How well do first-principles methods describe Rb2IrCl6 (Fm-3m)?

### Formation energy
| source | value | notes |
|---|---|---|
| experiment | -290.9 kcal/mol, or -1.402 eV/atom | formation enthalpy, 298 K |
| r2SCAN+rVV10 | -1.517 eV/atom | calculated |